First-principles data

Nowotny–Juza MgLiAs / derived from r2SCAN+rVV10, and from the RPA on the lowest face (on RPBE's orbitals, with r2SCAN+rVV10's relaxation) / Griffith fracture toughness (RPA) 0.397 MPa √m
chalcopyrite BeSiAs2 (I-42d) / derived from r2SCAN, and from the RPA on the lowest face (on RPBE's orbitals, with r2SCAN's relaxation) / Griffith fracture toughness (RPA) 0.6 MPa √m